Computed values

transition-state theory on optB88-vdW//r2SCAN+rVV10 predicts that the reaction N-H* + Hf(NMe2)4 → N-Hf(NMe2)3* + HNMe2 (Hf(NMe2)4 = tetrakis(dimethylamido)hafnium) at a full inhibitor layer of hexafluoroacetylacetone (enol) (bound by Hhfac + NH2* → C5HO2F6* + NH3; 1.7 per nm²), less one molecule per cell, on amorphous Si3N4 with 4.3 NH2 and 4.3 NH per nm² (1.16 nm² cell, gas at 10 Pa) (remark: not checked against measurements; its edge-sharing tetrahedra may be unusually reactive; one patch of a glass that a learned potential made; the slab has a lower form; with estimated vibrations) has a base-10 logarithm of the per-site net rate in s⁻¹ at 150 °C, assuming no competing reactions of 3.7, a base-10 logarithm of the per-site net rate in s⁻¹ at 250 °C, assuming no competing reactions of 2.4 and a base-10 logarithm of the per-site net rate in s⁻¹ at 350 °C, assuming no competing reactions of 1.3. transition-state theory on ωB97M-V//r2SCAN+rVV10 gives the reaction C-H* + RuO4 → C-(RuO4·H)* at a full inhibitor layer of HCOOH (bound by HCOOH + OH* → CHO2* + H2O; 1.4 per nm²) on methylated amorphous SiO2 with 2.8 Si-CH3/nm² and 1.4 OH/nm² (model of SiOCH) (1.45 nm² supercell, gas pressure 10 Pa) (remark: not checked against measurements; its electronic state is in doubt; one patch of a glass that a learned potential made; the slab may have a lower form; with estimated vibrations) a base-10 logarithm of the per-site net rate in s⁻¹ at 150 °C, assuming no competing reactions of -9.3, a base-10 logarithm of the per-site net rate in s⁻¹ at 250 °C, assuming no competing reactions of -7.5 and a base-10 logarithm of the per-site net rate in s⁻¹ at 350 °C, assuming no competing reactions of -6.3.